Computed values

HISS gives an N vacancy plus F close to the interface between Si₃N₄ and a polar face of GaN (1.5 Å inside the a-Si₃N₄ layer, measured from interface 1 with the Ga-face (0001) of GaN) (remark: one site in one model; shallow levels aren't counted; the defect moves or rebonds away from this site) a stable charge state q at E_F = E_V (GaN) of 2 e and a stable charge state at the CBM of GaN of 0.00 e.

HSE06 hybrid DFT gives an N dangling bond (backed by three Ga) with added F near the interface of Al2O3 on GaN(0001) (1.2 Å into the GaN from interface 2, the N face, (000-1), of GaN against Al2O3) (remark: one site in one model; shallow levels aren't counted; a lower structure may be missing; the passivant doesn't stay bonded at the defect; the defect moves or rebonds away from this site; its depth differs with its charge) a stable charge state q at E_F = E_V (GaN) of 0.00 e and a stable charge state at the CBM of GaN of -2 e.

HISS predicts that interstitial H near the interface of SiO2 on GaN(1-100) (1.3 Å into the GaN from interface 2, bonded to 1 N at charge +1, bonded to 3 Ga at charge -1) (remark: one site in one model; shallow levels aren't counted; its depth differs with its charge) has a stable charge state q at E_F = E_V (GaN) of 1 e and a stable charge state at the CBM of GaN of -1 e.

TASK gives V_Ga near the HfO₂/GaN(0001) interface (0.9 Å into GaN from interface 1, Ga-face GaN (0001) / HfO₂, mixed 3 N, 1 O coordination) (remark: one site in one model; shallow levels aren't counted; the defect moves or rebonds away from this site; includes a wider rearrangement of the stack) a stable charge state q at E_F = E_V (GaN) of 4 e and a stable charge state at the CBM of GaN of -3 e.

HISS gives oxygen vacancy near the interface of (0001)-oriented GaN with Al₂SiO₅ (d = 3.3 Å into a-Al₂SiO₅ from interface 2 (GaN N face (0001̄) / Al₂SiO₅), site bonded to 1×Al + 1×Si) (remark: one site in one model; shallow levels aren't counted; a nearby site is lower; a lower state of another sort isn't counted; includes a wider rearrangement of the stack; a lower structure may be missing) a stable charge state q at E_F = E_V (GaN) of 2 e and a stable charge state at the CBM of GaN of 0.00 e.

HISS gives an N vacancy near the interface of pseudomorphic Al0.5Ga0.5N on GaN(0001) (3.6 Å into the GaN from interface 2, the N face, (000-1), of GaN against Al0.5Ga0.5N, at a site bonded to 4 Ga) (remark: one site in one model; shallow levels aren't counted) a stable charge state q at E_F = E_V (GaN) of 3 e and a stable charge state at the CBM of GaN of -1 e.

TASK gives an Al vacancy near the interface of Al₀.₂₅Ga₀.₇₅N strained in-plane to the GaN(0001) lattice (1.0-Å depth in Al₀.₂₅Ga₀.₇₅N relative to interface 2, where Al₀.₂₅Ga₀.₇₅N meets the (0001̄) N-face of GaN, 4 bonds to N) (remark: one site in one model; shallow levels aren't counted; the defect moves or rebonds away from this site) a stable charge state q at E_F = E_V (GaN) of 3 e and a stable charge state at the CBM of GaN of -3 e.